First-principles data

SrLa5Cd2 (P4/mmm) by PET-OMat, harmonic (on a structure that the potential relaxed and DFT didn't) => lowest zone-center optical phonon frequency (MLIP, imaginary shown as negative) 33 cm⁻¹, highest zone-centre mode wavenumber from an ML force field neglecting LO/TO splitting 105 cm⁻¹, lowest cell-doubling zone-boundary phonon frequency (MLIP, imaginary modes shown as negative) -5 cm⁻¹, highest phonon wavenumber calculated with a machine-learning force field 121 cm⁻¹
BaAg2Se2 (P-3m1) by HSE06 hybrid DFT => theoretical direct gap E_g^dir 1.61 eV